compound  space group  functional  remark  net spin moment [μB/atom]
orthorhombic CsZnCl₃  Immm, no. 71  r2SCAN  -  0.0
Hg2CdS2Br2  I212121  r²SCAN+rVV10  -  0.0
PbCl2-type ThS₂  Pnma, no. 62  r²SCAN+rVV10  -  0.0
orthorhombic Cs₂Pd₂WS₄  C222, no. 21  r²SCAN+rVV10  -  0.0
Ti2SeS2  P-1  r2SCAN  -  0.0
hexagonal YNi₅  P6/mmm, no. 191  r2SCAN  -  0.3
tetragonal Li₈Pb₅  I4/mmm, no. 139  PBE  -  0.0
tetragonal LiScSi  P4/nmm, no. 129  r2SCAN  -  0.0
orthorhombic NH₃BH₃  -  r²SCAN+rVV10  -  0.0
rhombohedral Li₂ZrMoO₆  R3, no. 146  HSE06  -  0.0
hexagonal Tb₃AuSnS₇  P6₃, no. 173  r2SCAN  4f moments left out  0.0
monoclinic Dy(OH)₂Cl  P2₁/m, no. 11  rev-vdW-DF2  4f moments left out  0.0
marcasite-type FeSe₂  -  r²SCAN+rVV10  -  0.0
Li2PdSi2  I41/amd  r2SCAN  -  0.0
Cu2S  P4212  r²SCAN+D4  -  0.0
SrCaAu2  Fm-3m  r2SCAN  -  0.0
La4Sb3  I-43d  r²SCAN+rVV10  -  0.0
Ag4TeS7  P1  r2SCAN  -  0.0
LiRu2Rh2  R-3m  r2SCAN  -  0.0
monoclinic Th₂Si(P₂O₇)₃  P2₁/m, no. 11  r2SCAN  -  0.0
tetragonal RbLi₆Te  P4/mmm, no. 123  r²SCAN+rVV10  -  0.1
RbNbIF5  P1  r2SCAN  -  0.0
monoclinic TlI₃  C2/m, no. 12  r2SCAN  -  0.0
rhombohedral Rb₄Pt₂In  R-3m, no. 166  r²SCAN+rVV10  -  0.0